Q: What does MACE-MPA-0 (machine-learned potential) give for intermetallic Ru4Pd4Ni (No. 139)?
A: The volume is 14.3 Å³/atom.

Q: What does MACE-MPA-0 (machine-learned potential) give for copper cadmium tin sulfide (Cu2CdSnS4) (No. 40)?
A: The volume is 21.9 Å³/atom.